Simulation summary

Crystal	Case	Theory	Remark	Result
an isolated pair of neutral He and Rh atoms	lowest electronic state found, relative to the separate atoms	scalar-relativistic CCSD(T)	not checked against measurements	interaction energy (0.07 Å apart) 10565.3 eV; interaction energy (0.1 Å apart) 6144.3 eV; interaction energy (0.125 Å apart) 4239.3 eV; interaction energy (0.15 Å apart) 3070.1 eV; interaction energy (0.2 Å apart) 1799.6 eV; interaction energy (0.25 Å apart) 1169.5 eV
monoclinic Ga2O3	gallium monovacancy, charge -3, on the Ga site with 4 O at 1.84 to 1.87 Å, atom: Ga with 6 O at 1.94 to 2.01 Å, part of the defect	PBEsol ΔSCF on r2SCAN geometries	such values missed their lab check, which had only other elements	core-level Ga 2p binding-energy shift (relative to the mean over Ga's sites in the perfect crystal) -1.81 eV
gas-phase dissociative electron attachment e⁻ + Cu(OMe)2 → Cu(OMe) + OCH3⁻	-	r2SCAN-D4//ωB97X-D3(BJ)	not checked against measurements; the double hybrid and the other functionals disagree	thermochemical threshold energy at 0 K 1.63 eV
the gas-phase reaction AsMe2Cl → AsMe2 + Cl	-	r2SCAN-D4//PBE0-D3(BJ)	-	bond dissociation enthalpy at 298 K 336.0 kJ/mol
6-atom Zn cluster on H-passivated Si(111) with one H per surface Si atom	adsorbed without reacting with the surface	r2SCAN+rVV10	this method missed its lab check; a larger cell may hold a lower, longer shape; rests on an intact structure that is metastable against reacting with the surface	energy of the heaped or upright form less the flat-lying form 0.00 eV
dissociative electron attachment to gas-phase RuO2 yielding O⁻ and RuO	-	PBE0-D3(BJ)//ωB97X-D3(BJ)	not checked against measurements	thermochemical threshold energy at 0 K 3.59 eV
substitutional F at the O site in a-InGaZnO with In:Ga:Zn = 1:3:2	O site originally coordinated by Ga (1.85 Å) and two In (2.09 and 2.09 Å)	HSE06 (relaxed in HSE06)	a learned potential made the glass; not checked against measurements; one site in one model	transition level below conduction band (+1/-1) -0.18 eV
monoclinic (P21/c) Hf0.5Zr0.5O2 with La on 6.25% of the cation sites, Ti on 3.12% of the cation sites and compensating vacancies on 1.56% of the O sites	stress-free, one quasi-random Zr15Hf14La2TiO63 cell	DFT-HSE06	-	mean static permittivity (at fixed strain) 19.4; lowest principal static permittivity (at fixed strain) 16.8; middle principal static permittivity (at fixed strain) 19.9; highest principal static permittivity (at fixed strain) 21.6
amorphous In-Ga-Zn-O (In:Ga:Zn = 3:1:1)	O atom (bonded to 1 In, 1 Ga and 1 Zn; 3.15 Å from the defect) at an O vacancy holding two H (charge +2; as one H on metal and a hydroxyl; the missing O was bonded to 2 In and 2 Zn; nearest metals In at 2.0 Å, Zn at 2.2 Å, In at 2.4 Å, Zn at 2.7 Å and Zn at 3.1 Å)	LAK on r2SCAN geometries	such values missed their lab check; a learned potential made the glass	quadrupole coupling C_Q of ¹⁷O 3.81 MHz
HfO2(-111) (monoclinic, fluorinated, F coverage 18.3 nm⁻²)	surface O atom (bonded to 3 Hf; 3.2 Å below the adsorbate-free surface's top heavy atom) beside intact adsorbed SiMe2(NMe2)2, coverage 0.76 × 10¹⁴ cm⁻²	r2SCAN on r2SCAN+rVV10 geometries	the surface is metastable, as it has a lower form; a bond of the surface opens	Bader charge of O (ground state) -1.27 e; Bader charge of O (with the core hole, counting its charge) -0.77 e
gas-phase oxidative addition Ru(C2H5)Cp(CO) + NH3 → RuH(C2H5)(NH2)Cp(CO)	-	ωB97M-V//ωB97X-D3(BJ)	this method missed its lab check on transition metals' reaction enthalpies	reaction enthalpy at 298 K 80.1 kJ/mol; Gibbs energy of reaction at 100 °C and 1 bar 136.5 kJ/mol; Gibbs energy of reaction at 200 °C and 1 bar 151.4 kJ/mol; Gibbs energy of reaction at 300 °C and 1 bar 166.1 kJ/mol; Gibbs energy of reaction at 400 °C and 1 bar 180.6 kJ/mol
bare copper(111) versus amorphous SiO2, OH coverage 4.1 nm⁻²	initial uptake of HfCl4 after the inhibitor butyl(dimethylamino)dimethylsilane (100 Pa; a layer with a one-molecule gap in each cell wherever it stays), P_prec = 10 Pa	transition-state theory on optB88-vdW//r2SCAN+rVV10 (no better than guessing on published processes)	r2SCAN+rVV10 missed its lab check on sticking probabilities; first steps on ideal surfaces, not a film's selectivity; one patch of a glass that a learned potential made; the limits are for a further step that takes 1 s or no time; the slab has a lower form; this approach missed its lab check on selectivity; uptake on Cu(111) is rough; uptake on SiO2 may be too high	lower limit of log10 of the uptake rate on Cu(111) over that on SiO2 (150 °C) -8.0; lower limit of log10 of the uptake rate on Cu(111) over that on SiO2 (250 °C) -9.4; lower limit of log10 of the uptake rate on Cu(111) over that on SiO2 (350 °C) -10.0; upper limit of log10 of the uptake rate on Cu(111) over that on SiO2 (150 °C) 0.0; upper limit of log10 of the uptake rate on Cu(111) over that on SiO2 (250 °C) 0.2; upper limit of log10 of the uptake rate on Cu(111) over that on SiO2 (350 °C) 0.6